Calculated properties

formula & system & theory & remark & result \\
\hline
α-Al$_2$O$_3$(0001) (hydroxylated, bridging OH: 15.3 nm⁻²) & band of the O-H stretch of hydrogen-bonded OH bonded to two Al (the higher in wavenumber of 2 such; 2 modes per cell) at the reacting site after the step O-H* + MoOCl4 → O-MoOCl3* + HCl, 1.4 nm² cell & r2SCAN+rVV10 & the product may have lower forms & ⟨d⟩ of the stretching bonds 0.963 Å; bond-parallel Cartesian force constant k$_∥$ between the two bonded atoms 47.2 eV/Å²; H-bond length, H to Cl or O 2.08 Å \\
OH-terminated α-cristobalite SiO$_2$(101) with 4.9 single Si-OH groups per nm² & band of the O-H stretch of hydrogen-bonded OH bonded to Si (one mode per cell) at the reacting site after the step O-HfCl3* + H2S → O-HfCl2(SH)* + HCl (earlier: HfCl4 binds at O-H and loses Cl as HCl), 1.6 nm² cell & GGA-PBEsol & the product may have lower forms & ⟨d⟩ of the stretching bonds 0.999 Å \\
adsorbate-free Ru(0001) & band of the antisymmetric C-H stretch of CH3 bonded to O (2 modes per cell) at the reacting site before the step OMe* → H2C=O* + H* (earlier: OMe is adsorbed alone), 1.0 nm² cell & rev-vdW-DF2 & - & ⟨d⟩ of the stretching bonds 1.102 Å \\
bare MgO(100) & band of the C-H stretch of CH3 bonded to N (the 3rd highest in wavenumber of 3 such; 2 modes per cell) at the reacting site after the step SiMe3(NMe2) → SiMe3* + NMe2*, 1.4 nm² cell & HSE06-D3(BJ) & the product may have lower forms & ⟨d⟩ of the stretching bonds 1.121 Å \\
amorphous Si$_3$N$_4$ with 4.3 NH$_2$/nm² and 4.3 NH/nm² & band of the antisymmetric Si-N stretch of N bonded to Hf and three Si (the lower in wavenumber of 2 such; one mode per cell) at the reacting site after the step N-H* + HfCl4 → N-HfCl3* + HCl, 1.2 nm² cell & rev-vdW-DF2 & one small patch, and a learned potential made the glass; the product may have lower forms & ⟨d⟩ of the stretching bonds 1.796 Å \\
adsorbate-free Mo(110) & band of the antisymmetric C-H stretch of CH3 bonded to Mo and Si (2 modes per cell) at the reacting site before the step F* + SiMe3* → SiMe3F (earlier: SiMe3F dissociates at its bond to F), 1.1 nm² cell & rev-vdW-DF2 & - & ⟨d⟩ of the stretching bonds 1.102 Å \\
bare surface of amorphous InGaZnO$_4$ & band of the antisymmetric Al-C stretch of CH3 bonded to Al (mixed with the skeletal bend at Al bonded to two C and two O; one mode per cell) at the reacting site before the step AlMe2* → AlMe* + Me* (earlier: AlMe3 monomer dissociates at its bond to Me), 1.2 nm² cell & rev-vdW-DF2 & one small patch, and a learned potential made the glass & ⟨d⟩ of the stretching bonds 1.981 Å \\
(2×1)-reconstructed Si(100) surface with each dimer atom capped by a single H & band of the antisymmetric Si-C stretch of CH3 bonded to Si (mixed with the rock of CH3 bonded to Si; 2 modes per cell) at the reacting site after the step Si-H* + SiMe3(NMe2) → Si-SiMe3* + HNMe2, 1.2 nm² cell & r2SCAN+rVV10 & the product may have lower forms & ⟨d⟩ of the stretching bonds 1.874 Å; bond-parallel Cartesian force constant k$_∥$ between the two bonded atoms 14.1 eV/Å²; share of the assigned vibration in the band 52 % \\
hydroxylated m-HfO$_2$(-111) surface (OH coverage: 2.3 nm⁻² terminal, 2.3 nm⁻² bridging) & band of the O-H stretch of OH bonded to Hf (one mode per cell) at the reacting site before the step O-H* + Si2Cl6 → O-Si(SiCl3)Cl2* + HCl (SiCl3 = trichlorosilyl), 1.3 nm² cell & r2SCAN+rVV10 & - & ⟨d⟩ of the stretching bonds 0.961 Å; bond-parallel Cartesian force constant k$_∥$ between the two bonded atoms 49.7 eV/Å² \\
adsorbate-free Ir(111) & band of the C-C stretch of CH bonded to two C and Pt (mixed with the bend of CH bonded to two C and Pt; bend of CH bonded to two C, Ir and Pt; the highest in wavenumber of 3 such; one mode per cell) at the reacting site after the step Pt(MeCp)Me3 → C9H15Pt* + H* (Pt(MeCp)Me3 dissociates at a C-H bond of the ring's methyl), 1.0 nm² cell & rev-vdW-DF2 & the product may have lower forms & ⟨d⟩ of the stretching bonds 1.413 Å \\